Simulation summary

TlHBr2, (100) thin film, thickness t ≈ 7 Å (ordered-cell indices), I substitution at the outermost Br sites; HSE06 hybrid DFT; EA: 2.94 eV
tetragonal YSi2, (110) surface, film thickness 13.8 Å; r2SCAN meta-GGA; γ_surf: 0.76 J/m2
Ti3Ir4In (P4/mmm), neutral Ti vacancy (site 3 of 3), 32-atom cell; r2SCAN+SOC; density of electronic states g(E) within roughly 0.4 eV on either side of the Fermi level: 0.502 states/eV per atom
zinc bismuth fluoride (ZnBi2F12) (P-1); GW (G0W0 from r2SCAN); calculated Eg (direct): 5.566 eV
thallium copper tin selenide (Tl2Cu2SnSe4) (Fmm2), (110) surface, film thickness 12.0 Å; SOGGA; EA: 4.48 eV
zinc-blende InAs, titanium substituting for indium, substitution level 1/16; r2SCAN+D3(BJ) (remark: doubtful: the run may have ended in a false, metastable or unconverged electronic or spin state); total spin magnetic moment of the cell: 0.926 μ_B; maximum site-projected spin moment: 0.792 μ_B
ordered Mg0.5Cd0.5S (R3m), (11-20) surface, film thickness 10.2 Å; HISS; ionisation energy: 7.05 eV
rubidium barium bromide (RbBaBr3) (Pmmn), (100) surface, film thickness 4.9 Å; DFT-LDA; EA: 2.70 eV
potassium lithium sulfide (KLiS) (P6_3/mmc); r2SCAN meta-GGA; formation energy from the elements: -1.39 eV per atom
ordered SrTe0.2Se0.8 (I4/mmm); MACE-MPA-0 (machine-learned potential); average volume per atom: 32.6 Å³ per atom
hafnium zirconium carbide (HfZr2C3) (P-3m1), (10-10) surface, film thickness 8.5 Å; TM; calculated VBM–CBM gap: 0.00 eV
Pt-Pd compound Pt4Pd3 (Immm); DFT (PBEsol); lowest optical-branch frequency at the BZ center (negative for an imaginary mode): 40.71 cm-1
MgSbSe2Br, (110) thin film, thickness t ≈ 11 Å (ordered-cell indices), I substitution at the outermost Br sites; DFT (PBEsol); nearest-neighbor distance averaged over all atoms: 2.608 Å; thickness between the outermost atoms: 10.62 Å; distance from a substituted site to the nearest host atom in the film: 2.757 Å
Mn5Si3-type Zr5Si3, arsenic substituting for silicon, substitution level 1/12; DFT (PBEsol); substitutional energy: -0.60 eV
HfNb3V2N6 (P3m1), neutral N vacancy (site 1 of 6), 48-atom cell, from the pure elements; r2SCAN meta-GGA; ΔEf: 2.61 eV
ordered Ge0.5Si2Sn0.5C2 (I-4), bismuth substituting for germanium, substitution level 1/4; HSE06 hybrid DFT; calculated largest spacing between adjacent energy levels near the Fermi level: 1.315 eV; calculated electronic gap between occupied and empty levels: 0.000 eV
Ca-Cu-Ga compound Ca3Cu8Ga3 (P-1), neutral copper antisite on the calcium site (15-fold site), 28 atoms per supercell; MS-PBEl; density of electronic states g(E) within roughly 0.4 eV on either side of the Fermi level: 0.374 states/eV per atom
Ir-Rh-Pt-Al compound Ir5RhPt2Al8 (Fmmm); r2SCAN meta-GGA (remark: doubtful: the k-mesh, or the interpolation on it, may be too coarse); a-axis lattice constant: 6.513 Å; b-axis lattice constant: 8.193 Å; cell parameter along the c axis: 16.39 Å
TaTiCN (R3m), boron substituting for carbon, substitution level 1/7; LAK; density of electronic states g(E) within roughly 0.4 eV on either side of the Fermi level: 0.310 states/eV per atom
Ru-Au-Al compound Ru2AuAl3, (110) thin film, thickness t ≈ 11 Å (ordered-cell indices), In substitution at the outermost Al sites; optPBE-vdW; density of electronic states g(E) within roughly 0.2 eV on either side of the Fermi level: 0.591 states/eV per atom
ordered CuAlS0.5Se1.5 (C2), cobalt substituting for copper, Co doping level: 12.5%; DFT-LDA; calculated electronic gap between occupied and empty levels: 0.020 eV
plutonium osmium silicide (PuOs2Si2) (I4/mmm), (100) surface, film thickness 6.1 Å; DFT-LDA (remark: doubtful: it includes the strain energy of another functional's geometry); γ_surf: 2.65 J/m2
Ru-Ni-Al compound Ru3NiAl6 (Amm2); r2SCAN meta-GGA; a-axis lattice constant: 4.316 Å; b-axis lattice constant: 4.317 Å; cell parameter along the c axis: 14.30 Å
lanthanum indium germanide (La3In2Ge) (P-3m1), (10-10) surface, film thickness 14.0 Å; AM05; E_vac − EF: 2.59 eV
SrAlSi2 (P-3m1); DFT (PBEsol); density of electronic states g(E) within roughly 0.4 eV on either side of the Fermi level: 0.230 states/eV per atom; isotropic shear modulus μ (Hill approximation): 35.02 GPa; Hill Young's modulus EH: 87.74 GPa; elastic stiffness coefficient c11: 119.5 GPa; elastic stiffness coefficient c12: 48.79 GPa; elastic stiffness coefficient c13: 31.79 GPa
hafnium platinum selenide (Hf3Pt2Se10) (C2/m); HSE06+D3; average volume per atom: 24.4 Å³ per atom
Ra2AsI (R-3m); PET-MAD-S 1.6 (machine-learned potential); bulk modulus K: 20 GPa
scandium selenide (Sc2Se) (P6_3/mmc), zirconium substituting for scandium, substitution level 1/16; HSE06 hybrid DFT (remark: doubtful: the cell isn't fully relaxed); density of electronic states g(E) within roughly 0.4 eV on either side of the Fermi level: 0.903 states/eV per atom
titanium molybdenum silicide (Ti4MoSi3) (Cmmm), neutral silicon antisite on the molybdenum site, 32 atoms per supercell, pure elements as reference; DFT (PBEsol); ΔEf: 0.37 eV
ilmenite-type TiMgO3, iridium substituting for titanium, substitution level 1/8; HSE06 hybrid DFT (remark: doubtful: it includes the strain energy of another functional's geometry); substitutional energy: 8.49 eV
niobium germanide (Nb5Ge) (Cmmm); DFT (PBEsol); density of electronic states g(E) within roughly 0.4 eV on either side of the Fermi level: 0.862 states/eV per atom
Sc5AsSe5 (C2/m), (100) surface, 17.1 Å film; HSE12s (remark: doubtful: it includes the strain energy of another functional's geometry); γ_surf: 1.32 J/m2